Simulation summary

compound & symmetry & theory & calculated direct band gap [eV] \\
\hline
Ba$_4$Al$_6$O$_{13}$ & R32 & DFT-HSE06 & 5.13 \\